DFT results

DFT-HSE06 run on germanium, Ti in an interstitial position (Ti_i), at the measured lattice, charge +2, spin 1, about C3v symmetry, nucleus: Ge with 4 Ge at 2.45 to 2.57 Å and 1 Ti at 2.83 Å, 2.83 Å from the atom with the most spin, mean of 3 alike (remark: the isotropic part lacks core polarization) finished: ⁷³Ge isotropic HF parameter a = 2.06 MHz, ⁷³Ge axial hyperfine parameter b (defined by A∥ = a + 2b) = -0.62 MHz